crystal, space group, case, method, remark, result
HfO2 on (001) Si with a nitrided SiO2 IL, -, O atom (bonded to 2 Si at 1.62 to 1.72 Å with an angle of 144°; 3.4 Å from the defect's centre; 1.2 Å into the amorphous SiO2 from the Si/SiO2 interface at the channel's lower face) at a Si dangling bond (backed by three Si) (charge -1; 0.2 Å into the Si from the Si/SiO2 interface at the channel's lower face) in a stack, r2SCAN ΔSCF on HSE06 geometries, atoms' shifts narrowly missed their lab check; one small model of the interface, ΔE_B(O 1s) relative to the average inside the defect-free amorphous SiO2 on the upper channel surface -0.72 eV
monoclinic HfO2, P21/c, "Au at the Hf position, charge -3, atom: O with 2 Hf at 1.99 to 2.17 Å, 1 Au at 2.01 Å and 2 O at 2.42 to 2.58 Å, 2.0 Å from the defect", PBEsol ΔSCF on r2SCAN geometries, such values missed their lab check, O 1s BE shift referenced to the same crystallographic site in the pristine host -0.58 eV; O 1s core-level binding energy shift relative to the average over O sites in the perfect crystal -0.82 eV
amorphous Al2O3 on amorphous In3GaZn2O8, -, "O atom (bonded to 1 H at 0.98 Å, 1 Al at 2.01 Å and 1 In at 2.12 Å; bonded to the added H; 0.7 Å into the amorphous In3GaZn2O8 from the interface) at an O vacancy with added 2 H (charge +2; 2.0 Å into the amorphous In3GaZn2O8 from the interface) in a stack", PBEsol ΔSCF on HSE06 geometries, atoms' shifts narrowly missed their lab check; one small model of the interface; includes a wider rearrangement of the stack; the passivant doesn't stay bonded at the defect, ΔE_B(O 1s) referenced to the average line position inside the a-In3GaZn2O8 layer without the defect 1.34 eV; initial-state contribution to the O 1s core-level shift relative to the mean line position inside defect-free amorphous In3GaZn2O8 0.59 eV; core-hole relaxation contribution to the O 1s chemical shift vs. the defect-free a-In3GaZn2O8 interior average 0.75 eV
α-cristobalite SiO2(101) with 4.9 single silanols per nm², -, "O atom (in a molecule with no bond to the surface; bonded to 2 H; accepting 2 H bonds from O, donating an H bond to O) of intact adsorbed H2O, coverage 0.61 per nm²", PBEsol ΔSCF on r2SCAN+rVV10 geometries, not checked against measurements, oxygen 1s core-electron binding energy shift (ΔCEBE) from O bonded to 2 H in gaseous H2O -0.14 eV
a-InGaZnO (In:Ga:Zn = 10:1:1), -, "O atom (of a hydroxyl; neighbours Zn at 2.13 Å (which has 5 O), In at 2.20 Å (6 O), In at 2.28 Å (5 O); H at 1.003 Å; 1.0 Å from the defect) at interstitial H (charge +1; as a hydroxyl; nearest metals Zn at 2.4 Å, In at 2.6 Å, Ga at 2.6 Å, In at 2.7 Å and In at 2.8 Å)", LAK ΔSCF on r2SCAN geometries, "a learned potential made the glass; without the cell's charged background, about 0.2 eV higher per unit of positive charge", O 1s XPS binding energy shift vs. the mean over O atoms in the defect-free film 1.73 eV
"Hf0.5Zr0.5O2 (orthorhombic, (100) orientation) on SiO2 (amorphous)", -, O atom (bonded to 2 Hf at 1.97 to 2.64 Å and 1 Zr at 2.03 Å; 2.7 Å from the defect's centre; 3.1 Å into the orthorhombic Hf0.5Zr0.5O2 from the interface) at an O vacancy (charge 0; 5.7 Å into the orthorhombic Hf0.5Zr0.5O2 from the interface) in a stack, PBEsol ΔSCF on HSE06 geometries, atoms' shifts narrowly missed their lab check; one small model of the interface; the alloy is an ordered stand-in, "ΔBE (O 1s, same atom, with defect minus without) -0.04 eV; initial-state component of the O 1s CLS vs. the same atom in the defect-free cell 0.06 eV; screening part of the defect-induced O 1s core-level shift (same atom, with vs. without the defect) -0.10 eV"
amorphous In-Ga-Zn oxide (In:Ga:Zn = 2:1:1), -, "O atom (neighbours Zn at 1.92 Å (which has 4 O), Zn at 1.95 Å (4 O), In at 2.15 Å (6 O), Ga at 2.19 Å (5 O); 3.09 Å from the defect) at an O vacancy holding one H (charge +1; as H on metal; the missing O was bonded to 1 Ga and 2 Zn; nearest metals Ga at 1.9 Å, Zn at 2.0 Å, Zn at 2.8 Å, Zn at 3.0 Å and Zn at 3.3 Å)", r2SCAN ΔSCF, "not checked against measurements; a learned potential made the glass; without the cell's charged background, about 0.2 eV higher per unit of positive charge", O 1s XPS binding energy shift vs. the mean over O atoms in the defect-free film -0.17 eV
a-InGaZnO (In:Ga:Zn = 3:1:2), -, "O atom (neighbours Zn at 1.89 Å (which has 4 O), In at 2.05 Å (4 O), In at 2.08 Å (5 O); 3.48 Å from the defect) at interstitial H (charge -1; as H on metal; nearest metals Zn at 1.7 Å, In at 2.0 Å, Ga at 2.9 Å, Zn at 2.9 Å and Zn at 3.2 Å)", HSE06 ΔSCF on r2SCAN geometries, "not checked against measurements; a learned potential made the glass; usually not the lowest form at this charge; without the cell's charged background, about 0.2 eV higher per unit of positive charge", O 1s XPS binding energy shift vs. the mean over O atoms in the defect-free film -0.14 eV